Simulation summary

compound & symmetry & system & theory & remark & result \\
\hline
V5Al2C3 & R-3m & +4.5% shear strain between [1-100] and [11-20] & optPBE-vdW & - & density of states within about 0.2 eV of the Fermi energy 0.527 states/eV per atom \\
Mo2 O6 Ti1 V1 & R3, rhombohedral & - & GGA-PBEsol & doubtful & volume 10.2 Å3/atom \\
Co4 Cu1 Mn1 Sn2 & P4/mmm, tetragonal & (001) biaxial strain, ε = +0.75% & GGA-PBEsol & - & lattice constant a 3.946 Å; unit-cell parameter c 13.12 Å; mass per unit volume 9.621 g/cm3; mean nearest-neighbour distance 2.552 Å; shortest center-to-vertex distance in the Sn coordination polyhedron 2.552 Å; longest Sn–X distance (X = first-shell neighbor) 2.790 Å \\
C$_{10}$H$_{4}$N$_{4}$S$_{4}$ & P2$_{1}$/c, monoclinic & external pressure of 4 GPa & LDA & - & hole effective mass (harmonic mean over directions) 0.930 m₀ \\
Sc2PbZrO6 & R3 & - & SevenNet-l3i5+D3(BJ) (machine-learned potential) & - & volume 13.2 Å3/atom \\
Co1 Cu1 Ir1 W1 & F$\bar{4}$3m, cubic & - & WC & doubtful & net magnetic moment μ 0.26 μB per atom \\
Co4 Fe1 Sn5 & P4/mmm, tetragonal & - & OFR2 & - & density of states within about 0.2 eV of the Fermi energy 0.398 states/eV per atom; DOS spin polarization near E$_{F}$ -17.15 %; maximum spin magnetic moment on a single atom 1.324 μB \\
As1 Ga1 H1 Na1 & P6$_{3}$mc, hexagonal & - & DSH & - & calculated E$_{g}$^dir 2.570 eV; median of the energy distribution of optical transitions 5.382 eV \\
B1 C2 V6 & R$\bar{3}$, rhombohedral & (0001) biaxial strain, ε = -0.5% & SevenNet-0 (machine-learned potential) & - & volume 11.0 Å3/atom \\
B2 YPd & - & - & mBEEF & - & density of states within about 0.2 eV of the Fermi energy 0.559 states/eV per atom; ⟨v$_{F}$⟩ 7.810 10⁵ m/s; ΔE relative to Cmcm 31.81 meV per atom \\
Cu3 Ni4 & I4/mmm, tetragonal & (001) biaxial strain, ε = -0.75% & HSE06 & - & calculated energy band gap 0.00 eV \\
Cu7 Pt5 & Cm, monoclinic & (001) biaxial strain, ε = -1.5% & r²SCAN & - & density of states within about 0.4 eV of the Fermi energy 0.568 states/eV per atom; energy relative to the unstrained structure 3.401 meV per atom; average in-plane stress (tensile positive) -2.826 GPa \\
Al1 B1 N2 & Pca2$_{1}$, orthorhombic & (001) biaxial strain, ε = -3% & TPSS & - & electron effective mass m* 0.51 m₀ \\
Si2 Sn3 & R3m, rhombohedral & uniaxially strained by +1.6% along [11$\bar{2}$0] & N12 & - & energy relative to the unstrained structure 1.720 meV per atom; tension-positive uniaxial stress 1.314 GPa \\
stannite Cu$_{2}$HgSiTe$_{4}$ & - & uniaxially strained by +2% along [100] & HSE06 & - & calculated energy band gap 0.78 eV \\
MoReS4 & P21/m & at 2 GPa & r2SCAN+rVV10 & - & density of states within about 0.4 eV of the Fermi energy 0.270 states/eV per atom \\
SrMgO2 & Cmcm & - & r²SCAN & - & mass per unit volume 4.285 g/cm3; mean nearest-neighbour distance 2.117 Å; lattice constant a 3.351 Å; cell parameter along the b axis 11.45 Å; unit-cell parameter c 5.815 Å; mean bond length between the Mg site and its 4 nearest neighbours 1.967 Å \\
tetradymite (Bi2Te2S) & R-3m & - & rev-vdW-DF2 & - & formation enthalpy -0.33 eV/atom \\
Al2 Ir1 & Fm$\bar{3}$m, cubic & uniaxially strained by +1% along [111] & GGA-PBEsol & - & calculated energy band gap 0.00 eV \\
Sc3BiN2 & P63/mmc & - & GGA-PBEsol & - & density of states within about 0.4 eV of the Fermi energy 0.365 states/eV per atom \\
Fe1 V1 W1 & P4/nmm, tetragonal & - & MACE-MPA-0 (machine-learned potential) & - & volume 13.8 Å3/atom \\
Bi2 Fe1 Y6 & P$\bar{6}$2m, hexagonal & - & HSE06 & - & net magnetic moment μ 0.09 μB per atom \\
FeBSi & C2/m & - & MACE-MPA-0 (machine-learned potential) & - & G$_{VRH}$ 81.40 GPa; Hill-averaged Young's modulus 203.5 GPa; Voigt-Reuss-Hill Poisson ratio ν$_{VRH}$ 0.250; longitudinal sound speed in the polycrystalline material 6.762 km s⁻¹; transverse wave speed c$_{T}$ in a polycrystalline solid 3.906 km s⁻¹; Debye temperature (elastic) 602.7 K \\
t-zirconium dioxide & - & shear strain of +2.25% between the [100] and [001] directions & HSE06 & doubtful & hole effective mass (harmonic mean over directions) 1.499 m₀ \\